compound & space group & functional & remark & formation energy [eV per atom] \\
\hline
MoNbRuCu & No. 10 & HSE06 hybrid DFT & - & 0.1 \\
KSnSe$_{3}$ & No. 2 & rev-vdW-DF2 & doubtful: it includes the strain energy of another functional's geometry & -0.6 \\
Sr$_{3}$As$_{2}$P & No. 189 & PET-OMAD-S (machine-learned potential) & - & -1.1 \\
In2Al4N5P & P3m1 & DFT (PBEsol) & - & -0.7 \\
Pb$_{4}$Cd$_{2}$S$_{3}$Se$_{3}$ & No. 12 & MACE-MPA-0 (machine-learned potential) & - & -0.5 \\
CdSc$_{3}$Ag$_{2}$ & No. 123 & TPSS & - & -0.3 \\
HfZrGa$_{2}$ & No. 38 & r2SCAN meta-GGA & - & -0.7 \\
Pt$_{10}$GaSn & No. 2 & HSE06 hybrid DFT & - & -0.3 \\